First-principles data

rev-vdW-DF2 with spin-orbit coupling predicts that AcBbA BcCaB-stacked bilayer In2S3 (α-In2Se3 structure) with the tetrahedral sides facing each other (4 GPa pressure applied perpendicular to the layers, first letter is the lowest site, anion sites in capitals) (remark: not checked against measurements; a layer's own planes slip at some shifts, so it may keep its form only by symmetry) has an electrostatic potential offset Δφ of the upper layer relative to the lower (averaged over atomic positions) of 25.4 mV.
rev-vdW-DF2 with spin-orbit coupling gives a bilayer of WSiGeN4 (N-Si-N-W-N-Ge-N from the bottom) on WSiGeN4 (N-Ge-N-W-N-Si-N from the bottom) in AbBcBbA BcCaCcB stacking (sites lettered from the bottom, anions in capitals) (remark: not checked against measurements) an electrostatic potential offset Δφ of the upper layer relative to the lower (averaged over atomic positions) of 165.0 mV.
HSE06 on r²SCAN+rVV10 geometries gives two-layer GaSe in parallel orientation (lower layer AbbA, upper layer BccB) (biaxial strain ε = -2%, site order: bottom to top, uppercase = anion) (remark: not checked against measurements) an electrostatic potential offset Δφ of the upper layer relative to the lower (averaged over atomic positions) of -15.6 mV.
HSE06 on r²SCAN+rVV10 geometries gives a bilayer of PtSSe (Se-Pt-S from the bottom) on PtSSe (S-Pt-Se from the bottom) in AbC AcB stacking (stacking listed bottom to top, anions in uppercase) (remark: not checked against measurements) an electrostatic potential offset Δφ of the upper layer relative to the lower (averaged over atomic positions) of 70.9 mV.